Zr₄Rh₄Bi₃Sb (P4̄3m, No. 215) by r²SCAN => volume 22 Å³/atom